formula & space group & case & method & calculated band-gap energy [eV] & experiment \\
\hline
trigonal GaBiCl$_6$ & P312, trigonal & - & HSE06+D3 & 4.56 & - \\
rhombohedral CuAl$_4$ & R$\bar{3}$m, rhombohedral & - & hybrid DFT (HSE06) & 0.00 & - \\
monoclinic HfTiN$_2$Br$_2$ & P2/m, monoclinic & - & GLLB-SC & 1.94 & - \\
NaYO2 & I41/amd & - & LAK & 5.09 & - \\
monoclinic K$_2$PbSTe & P2$_1$/m, monoclinic & - & DFT-PBEsol & 1.15 & - \\
MgAl2O4 spinel & Fd-3m & -0.8% uniaxial strain along [110] & DFT (r2SCAN) & 6.23 & - \\
orthorhombic Cr$_2$Ir & Cmcm, orthorhombic & +3.38% shear strain between [100] and [010] & BEEF-vdW & 0.00 & - \\
tetragonal Hf$_2$ZrCuN & P4/mmm, tetragonal & - & r2SCAN+SOC & 0.00 & - \\
FrTl2NbS4 & I-42m & - & hybrid DFT (HSE06) & 3.35 & - \\
cubic SrAg$_4$In & F$\bar{4}$3m, cubic & on the lattice of SrPt4In & hybrid DFT (HSE06) & 0.00 & - \\
hexagonal magnesium cyanamide & P6$_3$/mmc, hexagonal & -2.4% uniaxial strain along [1-100] & DFT (r2SCAN) & 3.98 & - \\
orthorhombic MgZnO$_2$ & Pmn2$_1$, orthorhombic & - & r2SCAN+D4 & 2.30 & Mg0.5Zn0.5O (alloy): band gap 4.5 eV (film, metastable solid solution) \\
Al3P2Sb & I-4m2 & +2% uniaxial strain along [001] & SCAN0 & 2.26 & - \\
monoclinic LaAl$_2$In$_3$Te$_6$ & Cm, monoclinic & - & HSEsol & 0.00 & - \\
cubic aluminum vanadate & F$\bar{4}$3m, cubic & - & HISS & 5.80 & - \\
monoclinic Mg$_2$Zn$_2$SeTe$_3$ & Cm, monoclinic & on the lattice of Mg2Zn2STe3 & DFT-PBEsol & 1.33 & - \\